At the HSE06 + spin-orbit coupling level, free holes in Na$_{3}$As (trisodium arsenide) (P6$_{3}$/mmc) shows a thermopower S with 1e+18 carriers/cm³ at 600 K of 668 uV/K, a thermopower S with 1e+19 carriers/cm³ at 600 K of 496 uV/K, a thermopower S with 1e+20 carriers/cm³ at 600 K of 308 uV/K and a thermopower S with 1e+21 carriers/cm³ at 600 K of 147 uV/K.

At the r2SCAN + spin-orbit coupling level, electrons in the conduction band of LaNb$_{7}$O$_{12}$ (P2$_{1}$/c) (remark: The undoped crystal's own electrons and holes change the coefficient by 10 μV/K or more up to 10¹⁹ per cm³ at 600 K and up to 10²⁰ at 900 K, and the second set's often at heavier doping and lower temperature too. Those values hang on the gap, and on giving electrons and holes the same relaxation time. r2SCAN usually makes a gap too narrow. In the DFT code and without spin-orbit coupling, HSE06 gives these bands a gap of 1.21 eV) shows a thermopower S with 1e+18 carriers/cm³ at 600 K of -214 uV/K, a thermopower S with 1e+19 carriers/cm³ at 600 K of -460 uV/K, a thermopower S with 1e+20 carriers/cm³ at 600 K of -280 uV/K and a thermopower S with 1e+21 carriers/cm³ at 600 K of -80 uV/K.

According to r2SCAN + spin-orbit coupling, electrons in Na2SrP4O12 (P4/nbm) has a thermopower S with 1e+18 carriers/cm³ at 600 K of -496 uV/K, a thermopower S with 1e+19 carriers/cm³ at 600 K of -301 uV/K and a thermopower S with 1e+20 carriers/cm³ at 600 K of -127 uV/K.

At the r2SCAN + spin-orbit coupling level, holes in SrTiN2 (P4/nmm) (remark: The undoped crystal's own electrons and holes change the coefficient by 10 μV/K or more up to 10¹⁸ per cm³ at 900 K, and the second set's often at heavier doping and lower temperature too. Those values hang on the gap, and on giving electrons and holes the same relaxation time. r2SCAN usually makes a gap too narrow. HSE06 gives these bands a gap of 1.94 eV) shows a thermopower S with 1e+18 carriers/cm³ at 600 K of 716 uV/K, a thermopower S with 1e+19 carriers/cm³ at 600 K of 518 uV/K, a thermopower S with 1e+20 carriers/cm³ at 600 K of 324 uV/K and a thermopower S with 1e+21 carriers/cm³ at 600 K of 148 uV/K.

At the HSE06 + spin-orbit coupling level, free holes in Al$_{2}$S$_{6}$Zn$_{3}$ (R3) shows a thermopower S with 1e+18 carriers/cm³ at 600 K of 686 uV/K, a thermopower S with 1e+19 carriers/cm³ at 600 K of 488 uV/K, a thermopower S with 1e+20 carriers/cm³ at 600 K of 291 uV/K and a thermopower S with 1e+21 carriers/cm³ at 600 K of 111 uV/K.

At the HSE06 + spin-orbit coupling level, free holes in AgGaO$_{4}$Zn$_{2}$ (I$\bar{4}$2m) shows a thermopower S with 1e+18 carriers/cm³ at 600 K of 819 uV/K, a thermopower S with 1e+19 carriers/cm³ at 600 K of 621 uV/K, a thermopower S with 1e+20 carriers/cm³ at 600 K of 423 uV/K and a thermopower S with 1e+21 carriers/cm³ at 600 K of 228 uV/K.

According to r2SCAN + spin-orbit coupling, holes in Ba2CaWO6 (C2/m) has a thermopower S with 1e+18 carriers/cm³ at 600 K of 846 uV/K, a thermopower S with 1e+19 carriers/cm³ at 600 K of 648 uV/K, a thermopower S with 1e+20 carriers/cm³ at 600 K of 449 uV/K and a thermopower S with 1e+21 carriers/cm³ at 600 K of 251 uV/K.

At the HSE06 + spin-orbit coupling level, electrons in the conduction band of paradamite (AsHO$_{5}$Zn$_{2}$) shows a thermopower S with 1e+18 carriers/cm³ at 600 K of -456 uV/K, a thermopower S with 1e+19 carriers/cm³ at 600 K of -262 uV/K and a thermopower S with 1e+20 carriers/cm³ at 600 K of -98 uV/K.

At the r2SCAN + spin-orbit coupling level, free holes in VO$_{2}$F (vanadium dioxide fluoride) (Pnma) shows a thermopower S with 1e+18 carriers/cm³ at 600 K of 780 uV/K, a thermopower S with 1e+19 carriers/cm³ at 600 K of 581 uV/K, a thermopower S with 1e+20 carriers/cm³ at 600 K of 383 uV/K and a thermopower S with 1e+21 carriers/cm³ at 600 K of 187 uV/K.

At the r2SCAN + spin-orbit coupling level, electrons in the conduction band of MgS (magnesium monosulfide) (R3m) shows a thermopower S with 1e+18 carriers/cm³ at 600 K of -421 uV/K, a thermopower S with 1e+19 carriers/cm³ at 600 K of -229 uV/K and a thermopower S with 1e+20 carriers/cm³ at 600 K of -79 uV/K.

At the r2SCAN + spin-orbit coupling level, free holes in GeS$_{3}$Sn (P2$_{1}$/c) shows a thermopower S with 1e+18 carriers/cm³ at 600 K of 566 uV/K, a thermopower S with 1e+19 carriers/cm³ at 600 K of 369 uV/K, a thermopower S with 1e+20 carriers/cm³ at 600 K of 185 uV/K and a thermopower S with 1e+21 carriers/cm³ at 600 K of 75 uV/K.

At the HSE06 + spin-orbit coupling level, electrons in the conduction band of γ-phosphorus(V) nitride shows a thermopower S with 1e+18 carriers/cm³ at 600 K of -671 uV/K, a thermopower S with 1e+19 carriers/cm³ at 600 K of -473 uV/K, a thermopower S with 1e+20 carriers/cm³ at 600 K of -276 uV/K and a thermopower S with 1e+21 carriers/cm³ at 600 K of -96 uV/K.